Calculated properties

r2SCAN meta-GGA run on cubic Pb₂NdAl₃O₈ in Pn3̄m, cubic finished: vibrational free energy at 50 K = 69 meV atom⁻¹, vibrational free energy at 100 K = 66 meV atom⁻¹, vibrational free energy at 200 K = 54 meV atom⁻¹, vibrational free energy at 298 K = 34 meV atom⁻¹, vibrational free energy at 600 K = -62 meV atom⁻¹, vibrational free energy at 1000 K = -244 meV atom⁻¹
r2SCAN+rVV10 run on orthorhombic Cu₂HgSnSe₄ in Pmn2₁, orthorhombic finished: rms vibrational amplitude of Cu in the a direction at 298 K = 0.143 Å, square root of the b-axis mean-square displacement of Cu at 298 K = 0.149 Å, u_rms of Cu along c at 298 K = 0.140 Å, rms vibrational amplitude of Hg in the a direction at 298 K = 0.168 Å, square root of the b-axis mean-square displacement of Hg at 298 K = 0.161 Å, u_rms of Hg along c at 298 K = 0.153 Å